First-principles data

formula & space group & system & functional & remark & b(⁹¹Zr) (axial hf coupling, A∥ = a + 2b) [MHz] \\
\hline
monoclinic ZrO2 & P21/c & C on O's site next to Ti on Zr's site, charge -1, spin 1/2, on the O site with 4 Zr at a mean 2.21 Å, about C1 symmetry, nucleus: Zr with 6 O at 2.04 to 2.30 Å and 1 C at 2.35 Å, 2.35 Å from the atom with the most spin & DD-PBE0 on HSE06 geometries & hardly checked against measurements for such a metal; this charge is never the stable one; the isotropic part lacks core polarization & -15.1 \\
ordered Hf0.5Zr0.5O2 & Pc & H–La defect pair (H(i)–La(Zr)), polar orthorhombic phase, Hf and Zr in alternate (001) planes, charge -1, spin 1/2, about C1 symmetry, nucleus: Zr with 7 O at 2.08 to 2.21 Å, 3.29 Å from the atom with the most spin & DD-PBE0 on HSE06 geometries & hardly checked against measurements for such a metal; this charge is never the stable one; the orbital term is left out, and may be large; the isotropic part lacks core polarization & -4.12 \\
α-quartz O2Si & - & Zr–B defect pair (Zr(Si)–B(Si)), charge 0, spin 1/2, about C1 symmetry, nucleus: Zr with 5 O at 1.91 to 2.84 Å, part of the defect, 2.06 Å from the atom with the most spin & DD-PBE0 on HSE06 geometries & the isotropic part lacks core polarization & -5.19 \\
orthorhombic HfO2 & Pca21 & Zr–C defect pair (Zr(Hf)–C(O)), charge -1, spin 1/2, on the O site with 4 Hf at a mean 2.18 Å, about C1 symmetry, nucleus: Zr with 6 O at 2.05 to 2.29 Å and 1 C at 2.19 Å, part of the defect, 2.19 Å from the atom with the most spin & HSE06 & this charge is never the stable one; the electron may be partly the host's own; the isotropic part lacks core polarization & -8.76 \\
α-Al2O3 & - & Zr–Si defect pair (Zr(Al)–Si(Al)), charge +1, spin 1/2, about C1 symmetry, nucleus: Zr with 6 O at 1.99 to 2.19 Å, part of the defect and with the most spin & DD-PBE0 on HSE06 geometries & hardly checked against measurements for such a metal; this charge is never the stable one; the orbital term is left out, and may be large; the isotropic part lacks core polarization & 26.7 \\
tetragonal O4SiZr & I41/amd & vacancy–Al defect pair (V(O)–Al(Si)), charge 0, spin 1/2, about Cs symmetry, nucleus: Zr with 7 O at 2.09 to 2.23 Å, 3.07 Å from the atom with the most spin & DD-PBE0 on HSE06 geometries & the isotropic part lacks core polarization & -6.08 \\
c-In2O3 & - & vacancy–Zr defect pair (V(In)–Zr(In)), charge -1, spin 1/2, on the In site with 6 O at a mean 2.18 Å and the In site with 6 O at a mean 2.19 Å, about C1 symmetry, nucleus: Zr with 6 O at 1.97 to 2.26 Å, part of the defect, 5.37 Å from the atom with the most spin & HSE06 & this charge is never the stable one; the isotropic part lacks core polarization & -0.04 \\